DFT results

Crystal & Space group & Theory & Incompressibility [GPa] \\
\hline
Ba2Mg2MnF10 & C2/m & r2SCAN+U & 72 \\
Ta4W2Mo3 & I4/mmm & r²SCAN & 254 \\
SnS$_{3}$ & P2$_{1}$/m & r2SCAN+rVV10 & 21 \\
Lu$_{16}$Cu$_{15}$NiO$_{48}$ & P$\bar{1}$ & r2SCAN+U & 154 \\